compound & symmetry & system & theory & phonon thermal conductivity in the a direction inside one 100 nm grain [W/m·K] & intragranular κ_lat along the b axis (grain size 100 nm) [W/m·K] & lattice contribution to the thermal conductivity along c within one grain of size 100 nm [W/m·K] \\
\hline
sodium beryllium arsenide NaBeAs & No. 194 & for T = 300 K & r2SCAN & 9.9 & 9.9 & 2.0 \\